DFT results

Compound	Space group	Case	Theory	Volume [Å³ per atom]
NdFe2Si2	I4/mmm, #139	-	DFT (r2SCAN)	16.5
tetragonal BaWO4	-	-	DFT (r2SCAN)	16.9
gamma-Nb4N3	I4/mmm, #139	-	DFT (r2SCAN)	11.9
Ba8Sr8Ga16O39(O2)	P1	no spin	DFT (r2SCAN)	15.3
Ba3WO6	Fm-3m	-	r2SCAN+rVV10	17.1
Mg2HgTe3	Cc, #9	-	DFT (r2SCAN)	34.3
Ca2VWO6	P21/c	-	DFT (r2SCAN)	11.5
CaAcIn2	Fm-3m	-	DFT (r2SCAN)	31.9
Bi3SbSe6	P21/m	-	r2SCAN+rVV10	29.2
In2GeSiSe6	P31m, #157	-	r2SCAN+rVV10	25.3
Sc2MgHf	Pmm2, #25	-	r2SCAN+rVV10	23.3
Bi4P2Te3	P-3m1, #164	-	rev-vdW-DF2	30.2
Sc32IrSb31	Im-3m	-	DFT (r2SCAN)	23.5
Cu5Al	C2/m, #12	-	DFT (r2SCAN)	11.8
Mg3O(OH)4	P-3m1, #164	-	r2SCAN+rVV10	8.2
ZrTi4N	C2/c, #15	-	DFT (r2SCAN)	16.0